First-principles data

diamond cubic Si (space group Fd-3m), B on Si's site next to interstitial Cu, charge 0, C3v symmetry / HSE06 at r²SCAN's lattice (remark: further local modes may be missing) / minimum B-Si bond distance at the defect in the 64-site cell with one k-point 2.073 Å